{"formula": "MgZnTe2", "sg": "P3m1, #156", "xc": "GGA-PBEsol", "remark": "doubtful", "total (electronic + ionic) dielectric constant": 9.7}
{"formula": "anatase titanium(IV) oxide", "sg": "I41/amd, #141", "case": "relaxed from anatase", "observed": "static permittivity = 30 (anatase)", "xc": "GGA-PBEsol", "total (electronic + ionic) dielectric constant": 48.5}